Calculated properties

Task: estimate the transition-state theory on rev-vdW-DF2//r2SCAN+rVV10 result for the reaction Mo(NMe2)4 → Mo(NMe2)3* + NMe2* (Mo(NMe2)4 = tetrakis(dimethylamido)molybdenum) at a full inhibitor layer of acetylacetone (enol) (bound by Hacac → C5H7O2* + ½ H2; 3.3 per nm²), less one molecule per cell, on pristine Mo(110) (1.54 nm² cell, gas at 10 Pa) (remark: not checked against measurements; a structure isn't fully relaxed; from a constrained structure, not a true saddle; with estimated vibrations).
Answer: log10 of the first-order rate constant for reaction of the adsorbed species, in s⁻¹, at 250 °C -7.8

Q: What does optB88-vdW//r2SCAN+rVV10 give for the reaction Si-H* + MoO2Cl2 → Si-MoO2Cl* + HCl on hydrogen-terminated silicon (110) surface with one H atom on each topmost Si (1.25 nm² cell) (remark: not checked against measurements; the product isn't quite the equation's)?
A: The reaction energy including product desorption, relative to the separated reactants is 0.74 eV.

Q: What does DD-RSH-CAM give for an Y substitutional on Zn (YZn) in ZnSe (remark: this method missed its lab check)?
A: The max. stable charge state q is 1 e and the lowest stable net charge is 0.00 e.

Task: estimate the r2SCAN+rVV10 result for bis(diethylamino)silane adsorbed on a full inhibitor layer of (dimethylamino)trimethylsilane (bound by SiMe3(NMe2) + H* → SiC3H9* + C2H7N; 2.8 per nm²) on amorphous SiO2 with 4.1×10¹⁴ OH/cm² (1.45 nm² cell) (remark: one patch of a glass that a learned potential made; the slab has a lower form).
Answer: Bader charge of the adsorbate 0.00 e

Task: estimate the r2SCAN meta-GGA result for diffusion of the Si self-interstitial along the coincidence interface of tetragonal MoSi2(110) with Ti-terminated TiN(111) (matched at 4:9 surface cells, rotated by 0.1°, TiN strained by 0.9% and 0.6%) (remark: this method missed its lab check; an idealized interface).
Answer: segregation energy referenced to the identical defect in bulk MoSi2 (negative values favor segregation) -2.38 eV

Task: estimate the r2SCAN + T-matrix result for In on Al's site in alpha-Al2O3 in R-3c (neutral) (remark: not checked against measurements).
Answer: resonance frequency for phonon scattering 4.1 THz

Task: estimate the r2SCAN meta-GGA result for an O atom (bonded to 4 Zn; 3.28 Å from the defect) at an O vacancy (charge +2; the missing O was bonded to 1 In, 1 Ga and 1 Zn; nearest metals Zn at 2.3 Å, In at 2.6 Å, Ga at 2.7 Å, Zn at 3.2 Å and In at 3.4 Å) in amorphous InGaZnO4 (remark: such values missed their lab check; a learned potential made the glass).
Answer: ¹⁷O NMR quadrupolar coupling parameter C_Q 2.49 MHz and quadrupole asymmetry parameter η 0.79

Q: What does rev-vdW-DF2 give for CH3F(ads) on nitrogen-terminated ε-TaN(10-11)?
A: The shortest F–Ta bond length between adsorbate and surface is 2.25 Å, the largest C-H bond length inside the adsorbate is 1.10 Å and the carbon–fluorine bond length in the adsorbate is 1.46 Å.

Q: What does r2SCAN+rVV10 give for the band of the bend of CH bonded to two C and Hf (the 5th highest in wavenumber of 5 such; 5 modes per cell) at the reacting site after the step N-H* + Hf(MeCp)2Me(OMe) → N-Hf(MeCp)2(OMe)* + CH4 on β-Si3N4(0001) (NH2: 6.0 nm⁻², NH: 6.0 nm⁻²) (1.5 nm² cell) (remark: not checked against measurements; the product may have lower forms)?
A: The IIR per cell (E ⊥ surface) is 31 km/mol.

Q: What does transition-state theory on optB88-vdW//r2SCAN+rVV10 give for the reaction [C2H3O2]* + Hf(MeCp)2Me(OMe) → Me* + [C2H3O2]Hf(MeCp)2(OMe)* (Hf(MeCp)2Me(OMe) = methoxo(methyl)bis(methylcyclopentadienyl)hafnium) at a full inhibitor layer of acetic acid (bound by AcOH → C2H3O2* + ½ H2; 7.6 per nm²) on pristine Ru(0001) (1.57 nm² cell, gas at 10 Pa) (remark: not checked against measurements; from a constrained structure, not a true saddle; with estimated vibrations)?
A: The log10 of the first-order rate constant for reaction of the adsorbed species, in s⁻¹, at 250 °C is -33.3.

Q: What does r2SCAN-D4//ωB97X-D3(BJ) give for the gas-phase dissociation Zr(NEtMe)4 → Zr(NEtMe)3 + NEtMe (remark: not checked against measurements)?
A: The bond strength (BDE, 0 K) is 3.54 eV.

Q: What does LAK on r2SCAN geometries give for an O atom (bonded to 1 In and 2 Ga; 3.65 Å from the defect) at interstitial H (charge -1; as a hydroxyl; nearest metals Zn at 2.3 Å, Zn at 2.5 Å, In at 2.5 Å, In at 2.8 Å and Ga at 3.0 Å) in a-InGaZnO (In:Ga:Zn = 3:1:1) (remark: such values missed their lab check; a learned potential made the glass; metals trap two of the electrons, and in HSE06 such forms are almost never as stable as charge +1; includes a lasting rearrangement of the glass)?
A: The ¹⁷O NMR quadrupolar coupling parameter C_Q is 3.74 MHz.